| compound | space group | case | functional | remark | result | expt. |
|---|---|---|---|---|---|---|
| Sc2Hf5N7 | I4/mmm | - | DFT-r2SCAN | - | mean atomic volume 11.5 Å^3/atom | - |
| orthorhombic W₂IrB₆ (tungsten iridium boride) | Cmcm, No. 63 | (010)-oriented surface | DFT-r2SCAN | - | surface formation energy 2.89 J/m^2 | - |
| cubic Lu₄Pt₃P₄ (lutetium platinum phosphide) | P4̄3m, No. 215 | - | r2SCAN+rVV10 | - | total magnetic moment per atom 0.00 μ_B/atom | - |
| monoclinic HgV₂O₆ (mercury vanadium oxide) | C2/m, No. 12 | - | DD-RSH-CAM with spin-orbit coupling | - | calculated DD-RSH-CAM Eg(min. direct) − Eg(fundamental) 0.14 eV | - |
| La2W3O12 | C2/c | - | DFT-HSE06 | - | calculated energy gap 5.38 eV | - |
| hexagonal LiNbB₄ (lithium niobium boride) | P6/mmm, No. 191 | - | DFT-r2SCAN | - | formation energy from the elements -0.52 eV atom⁻¹ | - |
| trigonal HgSe₂ (mercury selenide) | P3₁21, No. 152 | - | DFT-r2SCAN | - | bulk modulus 17 GPa | - |
| Gd6Si3B | Amm2 | (011) surface | DFT-r2SCAN | - | surface formation energy 1.03 J/m^2 | - |
| rhombohedral Cu₂Zn₃Se₅ (copper zinc selenide) | R3m, No. 160 | - | DFT-r2SCAN | - | bulk modulus 69 GPa | - |
| tetragonal Mo₂CuIn₈ intermetallic | P4/mmm, No. 123 | spin-orbit: if heavy | isotropic Eliashberg theory in r2SCAN | - | isotropic Eliashberg Tc 0.0 K | - |
| monoclinic BHO₂ | P2₁, No. 4 | - | DFT-r2SCAN | - | total (electronic + ionic) dielectric constant 6.2 | BHO2 (BHO2-II, P21/c): static permittivity = 4.21 (ceramic, 94.7% dense, cold sintered, microwave frequency) |
| rhombohedral RbTlAl₂O₄ (rubidium thallium aluminum oxide) | R3, No. 146 | - | DFT-r2SCAN | - | theoretical density 5.56 g/cm³; E_compound − E_competing phases 4 meV atom⁻¹; E_coh per atom 5.23 eV atom⁻¹ | - |
| monoclinic Br₅SiY | P2₁/m, No. 11 | (001)-oriented surface | DFT-r2SCAN | - | surface formation energy 0.01 J/m^2 | - |
| orthorhombic NaBaBr₃ (sodium barium bromide) | Cmcm, No. 63 | - | DFT-r2SCAN | - | mean atomic volume 32.2 Å^3/atom | - |
| Y14N9S5 | R-3m | - | DFT-r2SCAN | - | formation energy from the elements -2.07 eV atom⁻¹ | - |
| rhombohedral S₃Se₃Te₂W₄ | R3m, No. 160 | - | r2SCAN+rVV10 | - | G-modulus 34 GPa; E 82 GPa | - |
| monoclinic CuGeKS₃ | C2/c, No. 15 | - | DFT-r2SCAN | - | G-modulus 17 GPa; E 43 GPa | - |
| MgCdI4 | I-4 | (100) surface | r2SCAN+rVV10 | - | surface formation energy 0.27 J/m^2 | - |
| orthorhombic Ti₄GaN₂ (titanium gallium nitride) | Cmcm, No. 63 | - | DFT-r2SCAN | - | G-modulus 121 GPa; E 300 GPa | - |
| LiFePtO4 | Imma | (101) surface | DFT-r2SCAN | may be polar | surface formation energy 1.32 J/m^2 | - |
| CdGa4Sb4Se | R3m | - | r2SCAN+rVV10 | - | largest principal value of the r2SCAN BTE lattice thermal conductivity tensor at 300 K 12.88 W/(m K) | - |
| ScTi4N5 | I4/m | spin-orbit: if heavy | anisotropic Eliashberg theory in r2SCAN | - | anisotropic Migdal–Eliashberg critical temperature Tc (r²SCAN, SOC-corrected where applicable) 10.3 K | - |
| tetragonal GaS₄Sb | I4̄, No. 82 | (110)-oriented surface | r2SCAN+rVV10 | - | VBM depth below vacuum 5.95 eV | - |
| triclinic GaAl₃Te₆ (gallium aluminum telluride) | P1, No. 1 | - | r2SCAN+rVV10 | - | bulk modulus 30 GPa | - |
| tetragonal Y₂Cu₃Ga₅ intermetallic | P4mm, No. 99 | - | DFT-PBEsol | - | theoretical density 7.05 g/cm³; E_compound − E_competing phases 38 meV atom⁻¹; D(EF) 0.35 per eV per atom | - |
| tetragonal Cd₄BeS₅ (cadmium beryllium sulfide) | I4̄, No. 82 | - | r2SCAN, at 300 K with vibrations | - | r2SCAN volume at 300 K including vibrational effects 22.83 Å^3/atom | - |
| LiCuCl4 | P21/c | - | r2SCAN+U+rVV10 | - | mean atomic volume 20.2 Å^3/atom | - |
| tetragonal FeGa intermetallic | P4/mmm, No. 123 | (100)-oriented surface | DFT-r2SCAN | - | surface formation energy 1.45 J/m^2 | - |
| orthorhombic Al₂Bi₂NaRbSb₆ | Pmn2₁, No. 31 | temperature: 600, bands: hse06, carriers: electrons, doping: 19 | perturbation theory (r2SCAN) | - | high-frequency dielectric constant used as input to AMSET 12.9 | - |
| triclinic BaO₉Si₃TlY | P1̄, No. 2 | - | DFT-HSE06 | - | calculated minimum vertical gap between the valence and conduction bands 5.33 eV; calculated SOC-corrected band gap 5.08 eV | - |
| Cs3VO4 | Pmmn | (110) surface | DFT-r2SCAN | - | surface formation energy 0.25 J/m^2 | - |
| trigonal Hg₂Te (mercury telluride) | P3̄m1, No. 164 | - | DFT-r2SCAN | - | formation energy from the elements -0.02 eV atom⁻¹ | - |